When Ruddlesden-Popper-type Ba2TiO4 (fully relaxed) is calculated with r2SCAN+rVV10 (remark: not checked against measurements), the energy relative to 1 perovskite BaTiO3 + 1 rock-salt BaO is -332.2 meV per formula unit.